Computed values

r2SCAN on r2SCAN+rVV10 geometries gives a surface Cu atom (bonded to 9 Cu, and to Si of the adsorbate; level with the adsorbate-free surface's top heavy atom; one of 3 alike) beside reacted SiBr4 (split into Br3Si (on Cu) and Br (on Cu)) on pristine Cu(111) (coverage 1.14 per nm²) (remark: other products may be lower) a Bader charge of Cu (ground state) of -0.01 e, a Bader charge of Cu (with the core hole, counting its charge) of 0.48 e and a range of the initial-state Cu 2p3/2 shifts over the like atoms (highest less lowest) of 0.39 eV. r2SCAN on r2SCAN+rVV10 geometries predicts that a surface Cu atom (bonded to O; 2.8 Å below the adsorbate-free surface's top heavy atom) beside the adsorbed product of the step HfCl4 → HfCl3* + Cl* on clean Cu2O(111) surface (coverage 0.81 per nm²) (remark: another termination may be more stable; the surface is metastable, as it has a lower form; the product may have lower forms) has a Bader charge of Cu (ground state) of 0.25 e.